DFT results

| formula | symmetry | functional | remark | alloy formation enthalpy from the P-62m parent compounds TiTaGe and VTaGe [meV per atom] |
|---|---|---|---|---|
| TiV2Ta3Ge3 | Amm2 | rSCAN | doubtful: it includes the strain energy of another functional's geometry | 20.67 |